Task: estimate the r2SCAN+rVV10 result for the reaction Ru(tmm)(CO)3 → Ru(tmm)(CO)2* + CO (Ru(tmm)(CO)3 = tricarbonyl(trimethylenemethane)ruthenium) on α-cristobalite SiO2(101) with 4.9 NH2 per nm² (1.63 nm² cell) (remark: the slab has a lower form; the surface is metastable, as it has a lower form).
Answer: partial charge of the reacting N atom at the transition state from Bader analysis -1.56 e, partial charge of the reacting Ru atom at the transition state from Bader analysis 0.89 e and partial charge of the reacting C atom at the transition state from Bader analysis 1.12 e